Formula  Space group  Case  Functional  Remark  Energy of formation [eV]
In4TeSe2S  P3m1  neutral Se-on-S antisite (site 1 of 2), 48-atom cell, from the pure elements  r2SCAN+D4  -  0.1
NbPS  Immm  neutral P self-interstitial (P_i), 30-atom cell, from the pure elements  PET-MAD-S 1.6 (machine-learned potential)  -  4.3
CuNiSb2  P-3m1  neutral Cu on the Ni site (Cu_Ni), 36-atom cell, from the pure elements  PBEsol  -  0.8
ordered Si0.875Ge0.125  P-43m  neutral Si monovacancy (V_Si) (next to 4 Si), 32-atom cell, Ge-rich  r2SCAN  -  3.9
Mo2Se3Te  P3m1  neutral Mo-on-Se antisite (site 1 of 3), 24-atom cell, from the pure elements  rev-vdW-DF2  -  4.9
Al2Ru3Nb  Cmmm  neutral B interstitial (B_i), 24-atom cell, from the pure elements  PET-OMAD-S (machine-learned potential)  -  1.6
SiP  -  neutral P monovacancy (V_P) (site 1 of 3) in a sheet, 36-atom cell, Si-rich  MACE-MPA-0 (machine-learned potential)  -  1.6
ordered Ta0.25Nb0.75O2  Cmmm  neutral Nb monovacancy (V_Nb) (site 2 of 2), 24-atom cell, from the pure elements  r2SCAN  -  0.9
rock-salt PbTe  Fm-3m  neutral Te vacancy, 32-atom cell, Te-rich  PBE  doubtful: it includes the strain energy of another functional's geometry  1.8
Sr2MgH6  P-3m1  neutral Li interstitial, 27-atom cell, from the pure elements  SCAN  doubtful: it includes the strain energy of another functional's geometry  1.2
Al2NP  P3m1  neutral N on the P site (N_P), 36-atom cell, from the pure elements  MACE-MPA-0 (machine-learned potential)  -  -1.6
Sc3C2F  P-3m1  neutral Sc monovacancy (V_Sc) (6-fold site), 24-atom cell, from the pure elements  LDA  doubtful: it includes the strain energy of another functional's geometry  9.2
Pt2SnSe6  P-3m1  neutral Sn monovacancy (V_Sn), 36-atom cell, from the pure elements  r2SCAN+D3(BJ)  -  4.4
HfZrNbN3  Imm2  neutral Nb-on-Hf antisite, 30-atom cell, from the pure elements  r2SCAN+D3(BJ)-ATM  doubtful: it includes the strain energy of another functional's geometry  1.4
CrWNb2N2  P4mm  neutral Nb on the W site (Nb_W), 24-atom cell, from the pure elements  PET-OMAD-S (machine-learned potential)  -  -0.2
WHf4C5  R-3m  neutral Hf monovacancy (V_Hf) (site 2 of 2), 30-atom cell, from the pure elements  r2SCAN  doubtful: it includes the strain energy of another functional's geometry  9.4
TiP  P6_3/mmc  neutral P monovacancy (V_P) (site 2 of 2), 32-atom cell, P-rich  PBE  doubtful: it includes the strain energy of another functional's geometry  3.3
ordered Ga0.75Al0.25P  Pmm2  neutral Ga monovacancy (V_Ga) (site 2 of 2), 32-atom cell, from the pure elements  PBE  doubtful: it includes the strain energy of another functional's geometry  4.2
MnMg2B6  C2/m  neutral H interstitial (H_i), 27-atom cell, from the pure elements  PBEsol  -  0.8
GeSi2  C2/m  neutral Ge-on-Si antisite (next to 2 Ge and 2 Si), under -3% of biaxial strain in the (001) plane ({311} on the underlying cubic axes), 36-atom cell, Ge-rich  PBE+D3(BJ)  doubtful: it includes the strain energy of another functional's geometry  0.2
ordered W0.5Mo0.5N  P3m1  neutral W monovacancy (V_W) (site 1 of 2), 32-atom cell, from the pure elements  r2SCAN  -  0.3
CoPd  R-3m  neutral N interstitial, 32-atom cell, Pd-rich  PBEsol  doubtful  0.6
filled skutterudite Fe4LaP12  -  neutral P monovacancy (V_P), 34-atom cell, from the pure elements  PBE  doubtful: it includes the strain energy of another functional's geometry  2.9
cubic ZnS  -  neutral Zn monovacancy (V_Zn), 32-atom cell, S-rich  PBEsol  -  2.4
CuAu-ordered Ga2PAs  P-4m2  neutral P vacancy, 32-atom cell, from the pure elements  PBE  doubtful: it includes the strain energy of another functional's geometry  2.9
MgO  -  neutral Mg monovacancy (V_Mg), 32-atom cell, Mg-rich  PET-OMat-S (machine-learned potential)  -  8.2
ordered Nb3Al0.5Ga0.5  Pm-3  neutral Al monovacancy (V_Al), 32-atom cell, from the pure elements  r2SCAN+rVV10+SOC  doubtful: it includes the strain energy of another functional's geometry  4.2
Os2CsO6  I4_1/amd  neutral Os self-interstitial (Os_i), 36-atom cell, from the pure elements  PBEsol  -  3.9
ordered Nb0.5Ta0.5Mo  I4/mmm  neutral Mo on the Ta site (Mo_Ta), under -3% of biaxial strain in the (001) plane, 32-atom cell, from the pure elements  PBEsol  -  0.1
Pt5AgCu3Al3  P2/m  neutral Ag-on-Cu antisite (next to 2 Ag, 4 Al and 6 Pt), 24-atom cell, from the pure elements  PET-MAD-S 1.6 (machine-learned potential)  -  0.6
Zr3Ge3N8  R3  neutral N monovacancy (V_N) (next to 3 Ge), 28-atom cell, from the pure elements  LDA  doubtful: it includes the strain energy of another functional's geometry  2.5
PbSnTe2  P4/nmm  neutral Pb monovacancy (V_Pb), 32-atom cell, from the pure elements  PBE  doubtful: it includes the strain energy of another functional's geometry  1.1